Simulation summary

Q: What does r²SCAN+rVV10 give for a free-standing HfO2 slab (parent phase: tetragonal P42/nmc, orientation: (101), cation layers: 5) (hkl in the 3.6 × 3.6 × 5.2 Å cell setting, O → 2 F substitution at a coverage of 2 per 45 Å² on each surface) (remark: not checked against measurements; it may have no barrier to the lower form; only metastable)?
A: The average bond length of 3-fold coordinated surface O is 2.12 Å, the average q_Bader of surface O bound to 3 cations is -1.31 e, the average bond length of 4-fold coordinated surface O is 2.24 Å and the average q_Bader of surface O bound to 4 cations is -1.34 e.